DFT results

r2SCAN+rVV10 predicts that CaBiO2Cl (I4mm, tetragonal) has a percentage of the positive CTE contribution offset by negative-Grüneisen modes at 300 K (r2SCAN) of 0.00 %, a lowest linear thermal expansion coefficient in any direction at 300 K (r2SCAN) of 13.9 10⁻⁶/K and a r2SCAN linear thermal expansion coefficient (LTEC) along the direction of maximum expansion at 300 K of 29.9 10⁻⁶/K. r2SCAN+rVV10 predicts that Cs2ZnTe2 (P4_2/mcm, tetragonal) has a percentage of the positive CTE contribution offset by negative-Grüneisen modes at 300 K (r2SCAN) of 4 %, a lowest linear thermal expansion coefficient in any direction at 300 K (r2SCAN) of 15.4 10⁻⁶/K and a r2SCAN linear thermal expansion coefficient (LTEC) along the direction of maximum expansion at 300 K of 27.9 10⁻⁶/K. r2SCAN predicts that GaVO4 (C2/m) has a percentage of the positive CTE contribution offset by negative-Grüneisen modes at 300 K (r2SCAN) of 5 %. r2SCAN gives ThTaN3 (Pnma, orthorhombic) a percentage of the positive CTE contribution offset by negative-Grüneisen modes at 300 K (r2SCAN) of 0.00 %.